DFT results

With RPBE, we obtain for diffusion of the interstitial B along the (103)[010] symmetric tilt grain boundary in C11b MoSi2 (remark: not checked against measurements) a segregation energy from the same defect in bulk MoSi2 (negative if bound) of -0.65 eV.